Simulation summary

compound  symmetry  system  method  calculated energy band gap [eV]
matlockite-type BaFCl(1 0 0)  -  6.6 Å thick film  HSE06@PBE  6.0
trigonal Al1 Ga2 Sb3(112̄0)  P3m1, no. 156  4.4 Å thick film  GGA-PBE  1.1
rhombohedral Li2 Nb1 O6 Ta1  R3, no. 146  -  HSE06@PBE  5.5
orthorhombic Al2 As1 In2 P3  Amm2, no. 38  -  HSE06  2.0